DFT results

[r2SCAN meta-GGA] In₄P₂AsSb in P3m1: energy of formation = -0.29 eV/atom
[SevenNet-0+D3(BJ) (machine-learned potential)] CdPO2F in P21/m (remark: doubtful: it relaxed to a cell whose proportions differ from the given one's by over 8%): energy of formation = -1.58 eV/atom
[DFT-LDA] half-Heusler CoVGe: energy of formation = -0.50 eV/atom
[rev-vdW-DF2] BiSnPS6 in R3: energy of formation = -0.26 eV/atom
[HSE06 hybrid DFT] MgCdHg2Se4 in I-42m: energy of formation = -0.69 eV/atom
[AM05] Sc-Ir compound Sc₄Ir₃ in R3̄m (remark: doubtful: it includes the strain energy of another functional's geometry): energy of formation = -0.83 eV/atom
[HSE06+D3(BJ)] AgC4P3 in Ima2 (remark: doubtful: it includes the strain energy of another functional's geometry): energy of formation = 1.06 eV/atom
[r2SCAN+rVV10] TiSnPt₂S₈ (titanium tin platinum sulfide) in P2/m: energy of formation = -0.77 eV/atom
[vdW-DF2] Ni₇GeSi₆ in P4/mmm (remark: doubtful: it includes the strain energy of another functional's geometry): energy of formation = 0.15 eV/atom
[BEEF-vdW] Mo₂VSiN₂ in P4mm: energy of formation = -0.17 eV/atom
[rev-vdW-DF2] Re₂NbS₃Se₃ in P3m1: energy of formation = -0.51 eV/atom
[N12] YSb₂O₄Cl in P4/mmm: energy of formation = -2.06 eV/atom
[PET-OMAD-S (machine-learned potential)] Cu2Au3Sn in Cmmm: energy of formation = -0.02 eV/atom
[rVV10] Fe₃SnS₂ (iron tin sulfide) in P6₃/mmc: energy of formation = 0.02 eV/atom
[SCAN] Mg2Ta2O7 in Fd-3m: energy of formation = -2.95 eV/atom
[r2SCAN meta-GGA] Ni-Ag-Cu-Bi compound Ni₅AgCu₄Bi₂ in Cm: energy of formation = 0.24 eV/atom